First-principles data

[r2SCAN+rVV10 with HSE06 band edges] ordered InAs₀.₂₅P₀.₇₅ (P4̄3m), B interstitial, alloy with an ordered atomic arrangement (remark: a charge may not be stable; a lower state may be missing; a further charge may be stable): most positive thermodynamically stable charge state = 3 e
[r2SCAN] Al₂Sc (Fd3̄m), Sc self-interstitial, one host Al atom pushed out of its lattice position: relaxation volume in a 192-site supercell = 35.6 Å3, distance from the point-defect atom to the closest aluminum atom = 2.76 Å
[r2SCAN on r2SCAN+rVV10 geometries] bare (110) face of RuAl, Ru atom (in C10H9Ru; bonded to 8 C, and to 2 Al and 2 Ru of the surface) of reacted RuCp2 (split into C10H9Ru (on Al and Ru) and H (on Ru)), coverage 1.00 × 10¹⁴ cm⁻² (remark: other products may be lower): Ru Bader charge (ground state) = 0.12 e, QTAIM charge of Ru in the presence of the core hole, including the hole's charge = -0.11 e, core-hole-induced increase in the adsorbate's Bader electron count (overestimates CT) = 0.92
[r2SCAN-D4//ωB97X-D3(BJ)] reaction SiF(NH₂)₃(g) + e⁻ → Si(NH₂)₃⁺(g) + F(g) + 2e⁻ (remark: not checked against measurements): thermochemical threshold Eth(0 K) = 12.33 eV
[r2SCAN] InGaZnO₄ in the amorphous phase, O atom (bonded to 1 In, 1 Ga and 1 Zn; to 2 In, 1 Ga and 1 Zn without the defect; 3.12 Å from the defect) at an O vacancy (charge 0; the missing O was bonded to 2 In, 1 Ga and 1 Zn; nearest metals In at 1.9 Å, Zn at 2.0 Å, Ga at 2.0 Å, In at 2.1 Å and Zn at 3.3 Å) (remark: not checked against measurements; a learned potential made the glass; with the core hole its sign may differ): initial-state O 1s core-level binding energy shift relative to the O average in the defect-free film = -0.24 eV, ΔEB(O 1s, initial state) with respect to the same site in the defect-free cell = -0.51 eV
[r2SCAN-D4//ωB97X-D3(BJ)] gaseous SiBr(NMe2)2, name: bromobis(dimethylamido)silicon (remark: not checked against measurements): vertical ionization potential = 7.08 eV, adiabatic ionization energy = 5.90 eV, vertical EA = 0.64 eV, adiabatic electron affinity = 1.57 eV, anion VDE = 2.48 eV
[B3LYP-D4/C-PCM with no outer waters] [Cu(CO₃)(H₂O)₂]- (solvent: water), T-shaped, singlet, ligand bound by 1 O; ligand, in any protonation state: carbonate: largest harmonic wavenumber = 3815 1/cm
[r2SCAN+rVV10] freestanding (112)-oriented tetragonal ZrO₂ (P42/nmc) thin film with a thickness of 8 cation layers, indexed with a = 3.6 Å, b = 3.6 Å, c = 5.2 Å, 2 × (O → 2 F) per 37 Å² surface cell on each side (remark: not checked against measurements; the k-mesh can miss a band edge): average ionization potential of the two surfaces = 9.51 eV, χ (mean of both faces) = 4.71 eV, calculated band gap (counting any surface states) = 4.80 eV
[ωB97M-V//r2SCAN+rVV10] α-cristobalite SiO2(101) with 4.9 single silanols per nm², reaction O-Hf(OEt)3* + H2O → O-Hf(OH)(OEt)2* + EtOH (co-reactant's ligand exchange; following O-H* + Hf(OEt)4 → O-Hf(OEt)3* + EtOH; the grafted Hf is bonded to one O and one OH of the surface), 1.63 nm² cell (remark: r2SCAN+rVV10 missed its lab check on barriers): activation barrier from the adsorbed state = 0.51 eV, apparent barrier referenced to separated reactants = -0.35 eV, reverse activation energy from the adsorbed products = 0.28 eV, overall reaction barrier, maximum energy rise from any state to a subsequent state, including product desorption = 1.40 eV
[r2SCAN+rVV10] the 180° domain wall on (21-30) in wurtzite LiI, an IDB* with a kink every 2½ cells, whose step moves those kinks, at -3% biaxial strain across the polar axis: lav(Li), domain interior = 2.723 Å, ⟨d(Li)⟩ at the DW = 2.720 Å, mean Li bond length at the transition state for domain-wall motion = 2.712 Å
[PW6B95-D3(BJ)//ωB97X-D3(BJ)] reactant complex of the gas-phase reaction HfCpCl3 + B(OH)(OSiH3)2 → Hf(OB(OSiH3)2)CpCl2 + HCl, singlet; second reactant: a molecular model of boron's hydroxyl; surface modeled: silica (remark: not checked against measurements): ΔH(298 K) relative to separated reactants = -38.3 kJ mol⁻¹
[r2SCAN] Ga at the Cu Σ3 (111)[11̄0] symmetric tilt GB (fcc), area per solute atom of 0.66 nm² (remark: not checked against measurements): solute segregation energy at the fracture surface, lowest-energy site of both surfaces, relative to a substitutional site in bulk Cu (negative means attraction to the surface) = -0.49 eV
[r2SCAN+rVV10//rev-vdW-DF2] SiOC(CH3)(CHC(CH3)(O)) adsorbed on Si-terminated MnP-type RhSi(011) (axes b < a < c) (remark: the same calculation in rev-vdW-DF2 missed its lab check): formation energy ΔEf with respect to gaseous CH₄, H₂O, SiH₄ and H₂ = 3.49 eV
[RPBE + defect scattering theory] Pt₂Al₃ (P3̄m1), off-center N_Pt (remark: not checked against measurements): average residual resistivity per at.% over crystal directions, dilute limit = 33.1 μΩ cm per at.%
[RPBE] chlorine at the Σ7 (213̄0)[0001] symmetric tilt grain boundary in hcp ruthenium, area per solute atom of 0.61 nm² (remark: the same calculation in r2SCAN missed its lab check): energy change on moving the solute from a substitutional site in bulk Ru to the most stable segregation site = -1.91 eV
[r2SCAN+rVV10] polar o-HfO₂ (Pca21) with 12.5% La on the cation sublattice in adjacent-site clusters and 3.12% compensating vacancies on the O sublattice, Hf₂₈La₄O₆₂ supercell, zero stress (remark: not checked against measurements; the polar phase is strongly distorted): unit-cell parameter a = 5.248 Å, b-axis lattice parameter = 5.114 Å, lattice parameter c = 5.166 Å